Simulation summary

Formula  Space group  Method  Calculated least direct gap [eV]  Density [g/cm³]  Energy above competing phases [meV/atom]
Ag<sub>4</sub>Sb<sub>2</sub>O<sub>5</sub>  Pnna  HSE  3.10  6.57  201